With r²SCAN+U+rVV10, we obtain for Tl2MnAuBr6 (thallium manganese gold bromide) (space group No. 1) an energy above the hull (EAH) of 92 meV atom⁻¹, a density of 6.40 g/cc and a heat of formation with spin-orbit effects included of -0.707 eV per atom.
Calculations on Sc4Hf2Sn3C3 (scandium hafnium tin carbide) (space group No. 15) with DFT (r2SCAN) yield an EFG V_zz (Hf) of 9.36 ×10²¹ V/m², a hafnium electric field gradient (EFG) asymmetry parameter of 0.07, an absolute value of eQV_zz/h at the hafnium nucleus of 763 MHz and a frequency of the uppermost Hf NQR line of 163 MHz.